Computed values

formula  space group  case  functional  remark  result
Nb3Ru  -  slab cut parallel to the (010) plane, approx. thickness: 9 Å, orientation: {110} (parent cubic basis)  PBEsol  -  density of states within about 0.2 eV of the Fermi level 0.856 states/eV per atom
ZnHg2Se2Te  P1  -  MACE-MPA-0 (machine-learned potential)  -  formation energy -0.33 eV/atom
Ta2Se  P4/nmm  Au substituting for Ta (14-fold site), 1 in 16  HSE06+D3(BJ)  -  substitution energy 1.52 eV
KAg2PSe4  I-42m  (100) surface, 10.3 Å film  PBEsol  -  surface energy 0.16 J/m2
TiNi4Al5  P4/mmm  Zn_Ni defect (site 2 of 2), 1 of 16 replaced  PBEsol  -  density of states within about 0.4 eV of the Fermi level 0.481 states/eV per atom
(0001) Rh surface  R-3m  6.5 Å slab  r²SCAN+SOC  -  surface energy 2.12 J/m2
CsK4CuO2Se  P4/mmm  Cd_Cu defect, 1 of 4 replaced  PBEsol+U  doubtful: the moment doesn't fit the electron count, so bands are partly filled on this k-mesh  calculated widest gap near the Fermi level 1.058 eV; calculated gap between filled and empty levels 0.000 eV
RbKPtTe2  Imm2  -  PBEsol  doubtful  hole mass (harmonic mean over directions) 1.572 m_e
CoSe  R-3m  -  rVV10  -  density of states within about 0.2 eV of the Fermi level 1.101 states/eV per atom; mean Fermi velocity 2.750 10⁵ m/s
MnFeCo4Pd2Ni8  Fmmm  -  PBEsol  -  calculated band gap 0.00 eV
Cs2Au2SnS4  Fddd  neutral H interstitial, 36-atom cell, from the pure elements  r²SCAN+D3(BJ)-ATM  -  formation energy 1.08 eV
AlIn2Se3  P1  -  rev-vdW-DF2  -  formation energy -0.58 eV/atom
(10-10) MgHfAs2 surface  R-3m  6.6 Å slab  rev-vdW-DF2  -  work function 4.88 eV
RuFeP2  Pmc21  -  r2SCAN  -  lattice constant a 3.107 Å; lattice constant b 5.949 Å; lattice constant c 5.331 Å; density 7.377 g/cm³; mean distance to the nearest neighbour 2.237 Å; mean distance from Ru to its 6 nearest neighbours 2.411 Å
(100) InAlS2 surface  I4/mcm  7.8 Å slab  HSE06  -  calculated band gap 0.50 eV
GaAlPAs  P3m1  -  rSCAN  -  calculated widest gap near the Fermi level 1.581 eV; calculated gap between filled and empty levels 1.581 eV